## tetragonal Na₄LiF₅ in I4/mmm, +2% biaxial strain in the (001) plane, other dimensions held
PET-MAD-S 1.6 (machine-learned potential) results
E_strain: 3.762 meV atom⁻¹
average in-plane stress (σ_xx + σ_yy)/2 (tensile > 0): 2.469 GPa

## KInClBr in P4mm, -1% biaxial strain in the (100) plane
PBEsol results
E_strain: 1.225 meV atom⁻¹
average in-plane stress (σ_xx + σ_yy)/2 (tensile > 0): -0.515 GPa

## Fe2GaAs in P21, -1% biaxial strain in the (001) plane
MACE-MPA-0 (machine-learned potential) results
E_strain: 1.579 meV atom⁻¹
average in-plane stress (σ_xx + σ_yy)/2 (tensile > 0): -2.004 GPa

## L12 Pd3Fe in Pm-3m, +2.4% biaxial strain in the (001) plane
PET-OMat-S (machine-learned potential) results
E_strain: 8.376 meV atom⁻¹
average in-plane stress (σ_xx + σ_yy)/2 (tensile > 0): 3.615 GPa

## monoclinic YInGa₂O₆ in Cm, +2.4% uniaxial strain along [100]
PET-OMAD-S (machine-learned potential) results
E_strain: 2.448 meV atom⁻¹
uniaxial tensile stress (negative in compression): 2.744 GPa

## NaMgAs in P4/nmm, -1.5% uniaxial strain along [001]
PBE results
E_strain: 1.004 meV atom⁻¹
uniaxial tensile stress (negative in compression): -0.827 GPa

## rhombohedral InGaAl₂O₆ in R3, +2% uniaxial strain along [0001], other dimensions held
r2SCAN+D3(BJ) results
E_strain: 4.322 meV atom⁻¹
uniaxial tensile stress (negative in compression): 7.076 GPa

## trigonal Co₂Cu in P3̄m1, -2% biaxial strain in the (0001) plane
PBEsol results
remark: doubtful
E_strain: 13.42 meV atom⁻¹

## cubic antiperovskite lithium oxychloride, +1.5% biaxial strain in the (111) plane
PBEsol results
E_strain: 1.651 meV atom⁻¹
average in-plane stress (σ_xx + σ_yy)/2 (tensile > 0): 1.896 GPa

## trigonal NbWCN in P3m1, -1.2% biaxial strain in the (0001) plane
PET-OMAD-S (machine-learned potential) results
E_strain: 5.512 meV atom⁻¹
average in-plane stress (σ_xx + σ_yy)/2 (tensile > 0): -7.035 GPa

## tetragonal ScGaP₂O₈ in P4̄, +2% biaxial strain in the (001) plane
PBE results
remark: doubtful: it includes the strain energy of another functional's geometry
E_strain: -0.825 meV atom⁻¹

## orthorhombic Fe₂PtNi in Cmmm, -3% biaxial strain in the (010) plane
EAM (force field) results
E_strain: 9.144 meV atom⁻¹
average in-plane stress (σ_xx + σ_yy)/2 (tensile > 0): -4.515 GPa